## acidic Si–O hydrolysis (cluster: Si(CH3)2(OH)-OSi(OH)3, model for: low-k SiCOH, etchant: aq. H3O⁺), 3 further explicit waters, etchant at 1 mol/L, associative path
LC-ωPBE-D3(BJ)/SMD//B3LYP-D4 results
remark: this method missed its lab check; probably too high, as the hydronium must stay beside the bond
Gibbs energy of the reactant complex relative to the separated reactants (25 °C): 23.7 kJ/mol
Gibbs energy of the intermediate relative to the separated reactants (adduct, 25 °C): 90.4 kJ/mol
Gibbs energy of the second transition state relative to the separated reactants (Si-O breaks, 25 °C): 102.9 kJ/mol
Gibbs energy of the product complex relative to the separated reactants (25 °C): 56.4 kJ/mol

## the product complex of the gas-phase silylation Nb(N(CH3)2)5 + SiH4 → Nb(N(CH3)2)4(SiH3) + HN(CH3)2, singlet
ωB97X-D3(BJ) results
entropy at 298 K and 1 bar relative to the separated reactants: -156.4 J/(mol K)
total Hirshfeld charge on the first reactant's atoms: 0.15 e

## clean MgO(100) surface, reaction Mg* + TiCl4(g) → [1 Ti in Mg's place, with 2 Cl adsorbed]* + MgCl2(g) at a top Mg atom (originally bonded to 5 O), 1.41 nm² cell
r2SCAN+rVV10 results
remark: not checked against measurements
reaction energy of the conversion: -0.56 eV

## silanol-terminated SiO2 (α-cristobalite, (101) face) with 4.9 single ≡Si–OH sites per nm², C atom (in C7H12HfN; bonded to 3 H and N; C-N 1.46 Å) of the adsorbed product of the step O-Hf(C5H5)(NMe2)2* + H2 → O-HfH(C5H5)(NMe2)* + HNMe2 (earlier: HfCp(NMe2)3 binds at O-H and loses NMe2 as HNMe2), coverage 0.61 per nm²
PBEsol ΔSCF on r2SCAN+rVV10 geometries results
remark: not checked against measurements; the product may have lower forms
core-level C 1s binding-energy shift (relative to C bonded to 3 H and N in gaseous HfCp(NMe2)3): 0.63 eV

## AlN(10-10), with one NH2 on each top Al and one H on each top N, band of the wag of CH2 bonded to C and N (2 modes per cell) at the reacting site after the step N-H* + Hf(NEtMe)4 → N-Hf(NEtMe)3* + HNEtMe, 0.9 nm² cell
r2SCAN+rVV10 results
remark: noisy force constants; the product may have lower forms
harmonic wavenumber (intensity-weighted mean): 1359 cm-1

## amorphous SiOCN with 11% H (modelled as Si40O40N18C10H14), reaction Si-N + H2O → Si-OH + H-N of one molecule with one Si-N bond, mean over 3 typical bonds
rev-vdW-DF2 on r2SCAN+rVV10 geometries results
remark: barely checked against measurements; the glass is a bond-switching model; probably about 0.2 eV too low, to judge by coupled cluster on molecules; at some sites the attacked bond doesn't fully break; at some sites it includes a lasting rearrangement of the glass; at some sites a higher saddle may lie on the way
transition-state energy (relative to the free gas and the empty glass): 1.39 eV

## reaction MoCpCl* → MoCl* + (Cp)* on Mo(110)
r2SCAN+rVV10//rev-vdW-DF2 results
remark: the same calculation in rev-vdW-DF2 missed its lab check
activation barrier from the adsorbed reactant: 0.48 eV

## gas-phase dissociative electron attachment e⁻ + HfCl(OMe)2 → HfCl(OMe) + OCH3⁻
PBE0-D3(BJ)//ωB97X-D3(BJ) results
remark: not checked against measurements; the spin-orbit correction may lower a closed shell slightly too much
thermochemical threshold energy at 0 K: 3.69 eV